Calculated properties

| compound | space group | functional | result |
|---|---|---|---|
| Cu3Au-type Ni$_{3}$Sn | - | DFT-r2SCAN | electronic DOS at the Fermi energy 0.53 per eV per atom |
| CsTlCuCl6 | C2 | DFT-HSE06 | calculated band gap E$_{g}$ 2.94 eV |